{"formula": "TaCrO₄", "sg": "Cmmm", "xc": "PBE", "longest Ta–X distance (X = first-shell neighbor) [Å]": 2.012}
{"formula": "TaNbW2Se8", "sg": "Pmm2", "case": "-0.8% biaxial strain in the (010) plane", "xc": "rev-vdW-DF2", "longest Ta–X distance (X = first-shell neighbor) [Å]": 2.586, "lattice strain perpendicular to the (010) planes [%]": 0.316}
{"formula": "TaNb5Mo6Al4", "sg": "C2", "case": "+1.2% biaxial strain in the (001) plane", "xc": "r2SCAN", "longest Ta–X distance (X = first-shell neighbor) [Å]": 3.172, "lattice strain perpendicular to the (001) planes [%]": -0.717}
{"formula": "TaSiCSn", "sg": "Pmm2", "xc": "r2SCAN", "longest Ta–X distance (X = first-shell neighbor) [Å]": 3.108}
{"formula": "WTaCN", "sg": "Pmm2", "xc": "PBE", "longest Ta–X distance (X = first-shell neighbor) [Å]": 2.248}
{"formula": "W₆Ta", "sg": "Fmmm", "case": "+2% biaxial strain in the (010) plane", "xc": "PBE", "longest Ta–X distance (X = first-shell neighbor) [Å]": 2.878, "lattice strain perpendicular to the (010) planes [%]": -1.725}
{"formula": "NbTaPdSe₆", "sg": "Cm", "case": "-0.75% biaxial strain in the (001) plane", "xc": "r2SCAN+rVV10", "longest Ta–X distance (X = first-shell neighbor) [Å]": 2.734, "lattice strain perpendicular to the (001) planes [%]": 0.256}
{"formula": "TiTaC2", "sg": "Pmmn", "xc": "r2SCAN", "longest Ta–X distance (X = first-shell neighbor) [Å]": 2.229}